Simulation summary

| crystal | space group | system | method | remark | result |
|---|---|---|---|---|---|
| gaseous SnMeI⁻ | - | doublet, anion of: iodo(methyl)tin | ωB97X-D3(BJ) | - | R_Sn–C 2.221 Å; R_Sn–I 2.839 Å; C–Sn–I interatomic angle 92 ° |
| bare RuAl(110) | - | I atom (bonded to Hf, and to Al and 2 Ru of the surface; one of 2 alike) of intact adsorbed HfI4, coverage 1.00 per nm² | RPBE ΔSCF on r²SCAN+rVV10 geometries | its lab check passed, but had no case like this; partly dissociated, with a bond stretched by over 18% | I 3d5/2 core-level binding energy relative to EF (calibrated against one experimental peak) 619.93 eV |
| bare W(110) vs. amorphous Si3N4, NH2 and NH densities 4.3 and 4.3 nm⁻² | - | initial uptake of Mo(CO)6 after the inhibitor butanal (100 Pa; a full layer wherever it stays), precursor pressure of 10 Pa | transition-state theory on rev-vdW-DF2//r²SCAN+rVV10 (no better than guessing on published processes) | this method missed its lab check on sticking probabilities; first steps on ideal surfaces, not a film's selectivity; one patch of a glass that a learned potential made; the limits are for a further step that takes 1 s or no time; the slab has a lower form; this approach missed its lab check on selectivity; uptake on W(110) is rough | lower limit of log10 of the uptake-rate ratio W(110)/Si3N4 at 350 °C -7.0; upper limit of log10 of the uptake rate on W(110) over that on Si3N4 at 350 °C -5.3 |
| Si32P4O74 supercell representing PSG with Si/P = 8 | - | reaction P-O + H2 → P-H + H-O of one molecule with one P-O bond, at one 1.58 Å bond picked for a low product, with the attacked P bonded to 4 O, and the leaving O to 1 P and 1 Si at an angle of 147° to the bond, at the transition state | r²SCAN+rVV10 | the glass is a bond-switching model; the highest of 2 saddles; the H passes by way of another atom; a higher saddle may lie on the way | imaginary frequency (rest of the glass fixed) 1518 cm^-1; P–O distance for the scissile bond (attacked to departing atom) 1.58 Å; P···H separation of the attacked centre and the guest molecule's attacking atom 1.79 Å; H–H separation between the attacking and transferring atoms of the molecule 1.06 Å; r(leaving O···transferred H) 2.60 Å |
| polar o-Hf0.5Zr0.5O2 with 12.5% of the cations replaced by Ce | - | (001) thin film under 0% biaxial strain, one quasirandom Hf14Zr14Ce4O64 supercell | r²SCAN+rVV10 | not checked against measurements | lattice parameter a 5.289 Å; b-axis lattice parameter 5.093 Å; unit-cell edge c 5.123 Å |
| reaction Mo(CH2CHCH2)Cp(CO)2(g) + 1/8 (CH3)3CNH2(g) → Mo(s) + 11/4 CH3CCH(g) + 1/8 CH3CN(g) + 2 CO(g) | - | - | CCSD(T) with measured sublimation enthalpies | - | ΔH(298 K) of reaction 4.68 eV |
| a-SiO2 slab with 4.1 surface OH per nm² | - | full inhibitor layer of trimethoxy(propyl)silane (bound by Si(nPr)(OMe)3 + H* → SiC5H13O2* + CH4O), A = 1.45 nm², θ = 2.8 molecules nm⁻² | ωB97M-V//r²SCAN+rVV10 | r2SCAN+rVV10 missed its lab check on layers' densities and losses; one patch of a glass that a learned potential made; the slab has a lower form; this layer may not form | total reaction energy of the layer divided by its number of molecules -0.79 eV; reaction energy for refilling the vacancy left by the most weakly bound molecule -0.87 eV |
| IrF(NH2) + F⁻ channel of DEA to gaseous IrF2(NH2) | - | - | CCSD(T)//ωB97X-D3(BJ) | not checked against measurements; a ground state's spin is unsure | reaction threshold energy from thermochemistry at 0 K 0.40 eV |
| gas-phase reaction HF + SiH3OSiOSiH3 → SiHF(OSiH3)2 | - | second reactant: a molecular model of a twofold Si, which is a silylene; surface modeled: silica | PW6B95-D3(BJ)//ωB97X-D3(BJ) | not checked against measurements | H(TS) − H(separated reactants) at 298 K on the singlet (S = 0) surface 62.5 kJ/mol |
| molybdenum nitride MoN | #62 | vacancy-mediated migration of copper, Mo-site substitution plus Mo vacancy, b < c < a cell convention | RPBE on r²SCAN geometries | not checked against measurements; the perfect host can distort, which makes this less sure; a structure wasn't relaxed in its final electronic state | impurity–vacancy binding energy (positive if attractive) 0.32 eV |
| clean α-Al2O3(0001) | - | surface O atom (bonded to 3 Al, and to Si of the adsorbate; 0.1 Å above the adsorbate-free surface's top heavy atom) beside the adsorbed product of the step SiMe3Cl → SiMe3* + Cl*, adsorption density 0.73 nm⁻² | r²SCAN on r²SCAN+rVV10 geometries | the product may have lower forms | Bader charge on O in the ground state -1.68 e; QTAIM charge of O in the presence of the core hole, including the hole's charge -0.98 e |
| amorphous porous organosilicate (SiCOH) with a 2:3 molar ratio of methyl groups to silicon (Si27C18O45H54 structural model) | - | reaction Si-CH3 + HF → Si-F + CH4 of one molecule with one Si-CH3 bond, scission of one 1.84 Å bond chosen for its low-energy product, with 3 O and 1 C around the attacked silicon and 3 H and 1 Si around the leaving carbon, whose other bonds lie 109°, 111° and 113° from it | r²SCAN on r²SCAN+rVV10 geometries | the same calculation in r2SCAN+rVV10 missed its lab check on reaction energies; the glass is a bond-switching model | net reaction energy (zero at infinitely separated molecule and glass, byproduct evolved as free gas, exothermic negative) -1.82 eV |
| a free-standing (-111) film of 5 cation layers cut from monoclinic (P21/c) HfO2 | - | with 1 × (O added as a peroxide) on each face per 44 Å² cell | one-shot HSE06 on r²SCAN+rVV10 orbitals and geometries | not checked against measurements; the k-mesh can miss a band edge | Eea relative to the bulk conduction-band edge (mean of both sides) 2.45 eV |
| non-crystalline In–Ga–Zn oxide with [In]:[Ga]:[Zn] = 3:1:2 | - | O atom (bonded to 2 In and 2 Zn at 1.92 to 2.18 Å), pristine structure from quench run 5 | HSE06 on r²SCAN geometries | such values missed their lab check; a learned potential made the glass | ¹⁷O QCC (C_Q) -0.57 MHz |
| initially bare bixbyite In2O3(111), after replacing 5.1 O per nm² by S | - | 1.78 nm² cell | HSE06//r²SCAN+rVV10 | - | valence band edge of the top half of the slab, referenced to the vacuum level -7.11 eV; E_LUMO − E_vac for the upper half of the slab -4.08 eV |
| monoclinic Ga2O3 | - | substitutional cobalt on the gallium site, charge -1, spin 3/2, on the Ga site with 6 O at a mean 2.00 Å, about Cs symmetry, nucleus: Ga with 4 O at 1.84 Å, 3.26 Å from the atom with the most spin | PBEsol on HSE06 geometries | the isotropic part lacks core polarization | isotropic hyperfine parameter a(⁶⁹Ga) 1.17 MHz; anisotropic part (A∥ − a_iso)/2 of the ⁶⁹Ga hyperfine interaction 0.50 MHz |
| gaseous MnOCl2 | - | name: dichlorooxomanganese | r²SCAN-D4//ωB97X-D3(BJ) | not checked against measurements | vertical IP 10.26 eV; AIE (cation rearranges) 10.69 eV; electron affinity at the fixed neutral geometry 2.47 eV; adiabatic electron affinity 2.91 eV; negative-ion vertical detachment energy 3.86 eV |
| tetragonal rutile SnO2 | - | complex of a hydrogen interstitial defect and substitutional nitrogen on the oxygen site, charge +1, spin 1/2, about Cs symmetry, nucleus: Sn with 5 O at 2.03 to 2.07 Å and 1 N at 2.13 Å, 2.13 Å from the atom with the most spin | DD-PBE0 on HSE06 geometries | a lower, rearranged state exists | atomic spin population (Voronoi partitioning) -0.005 electrons |
| gallium antimonide GaSb | - | substitutional zirconium on the gallium site | DD-RSH-CAM | an unsure finite-size correction; spin-orbit coupling matters here, and is left out; less sure for a partly filled d or f shell; this method missed its lab check | (0/1+) defect level above the top of the valence band 0.33 eV; (0/1+) defect level below the bottom of the conduction band 0.68 eV; (1−/0) defect level above the top of the valence band 0.67 eV; (1−/0) defect level below the bottom of the conduction band 0.34 eV |
| β-Si3N4(0001) with NH2 at 6.0 × 10¹⁴ cm⁻² and NH at 6.0 × 10¹⁴ cm⁻² | - | reaction N-SiH2I* + NH2 → N-SiHI* + NH3 (hydrogen abstraction by a radical; following N-H* + SiH2I2 → N-SiH2I* + HI; the grafted Si is bonded to one NH of the surface), cell area 1.50 nm² | HSE06-D3(BJ)//r²SCAN+rVV10 | not checked against measurements; no other adsorption site was searched | reactant adsorption energy (negative if bound) -0.24 eV |
| combined attack of HF and H3O⁺ on a SiF3-OSi(OH)F2 cluster representing SiO2 with Si–O bond rupture in aqueous medium | - | with 3 extra waters treated explicitly, 1 mol L⁻¹ preassembled etchant, via an associative path other than the lowest path identified | PBE0-D3(BJ)/SMD//B3LYP-D4 | this method missed its lab check | largest free energy barrier at 25 °C measured from the reactants or any preceding minimum 43.0 kJ/mol |
| interstitial Rh in amorphous Al2O3 | - | averaged over cells with only the lowest-energy site of each counted | r²SCAN+rVV10 on r²SCAN geometries | not checked against measurements; a learned potential made the glass | (2+/3+) defect level above the top of the valence band 0.57 eV; (1+/2+) defect level above the top of the valence band 1.44 eV; (0/1+) defect level above the top of the valence band 2.51 eV; (1−/0) defect level above the top of the valence band 2.91 eV |
| the aqueous equilibrium [Al(H2O)6]³⁺ + NO3⁻ ⇌ [Al(NO3)(H2O)5]²⁺ + H2O | - | ligand, in any protonation state: nitrate | r²SCAN-D4/SMD//B3LYP-D4 with 12 explicit outer waters | the same calculation in ωB97M-V/SMD missed its lab check; the method's mean absolute error on like measurements is 1.9 log units | binding constant expressed as log10 K at 25 °C -0.1 |
| an isolated pair of neutral Ti and Bi atoms | - | lowest electronic state found, spin-unrestricted | scalar-relativistic r²SCAN | - | ⟨S**2⟩ at r = 2.2 Å 1.25; ⟨S**2⟩ at r = 2.4 Å 1.62 |